Compound	System	Theory	Remark	Result
monoclinic hafnium dioxide	sulfur-on-oxygen substitution, on O bonded to 3 Hf at 2.08 Å on average, magnetization 0 μB per cell at charge 0 and 1 μB per cell at charge -1	HISS	from an extrapolated curve; such values missed their lab check	relaxation energy (charge -1, from the geometry of charge 0) 0.80 eV; Huang Rhys factor (charge -1, from the geometry of charge 0) 22
beta-trisilicon tetranitride	iron interstitial defect, total spin moment of 2 μB in the 0 charge state and 3 μB in the -1 charge state, with a metastable structure in the 0 charge state	HISS	a lower electronic state was found; such values missed their lab check	relaxation energy (charge 0, from the geometry of charge -1) 1.14 eV; Huang Rhys factor (charge 0, from the geometry of charge -1) 32; effective phonon energy (charge 0, along the 0/-1 configuration coordinate) 30 meV; relaxation energy (charge -1, from the geometry of charge 0) 0.88 eV; Huang Rhys factor (charge -1, from the geometry of charge 0) 27; effective phonon energy (charge -1, along the 0/-1 configuration coordinate) 27 meV